{"compound": "Mn₂WB₂", "space_group": "Cmmm, #65", "method": "r2SCAN meta-GGA", "largest atomic moment [μB]": 2.55, "magnetisation [T]": 0.77, "size of the spin polarisation at Fermi level [%]": 12, "lead of parallel spins over the best other order [meV per magnetic atom]": 7}
{"compound": "MnAl3", "space_group": "I4/mmm", "method": "r2SCAN meta-GGA", "largest atomic moment [μB]": 2.91, "magnetisation [T]": 0.00, "size of the spin polarisation at Fermi level [%]": 0.00, "lead of parallel spins over the best other order [meV per magnetic atom]": -41}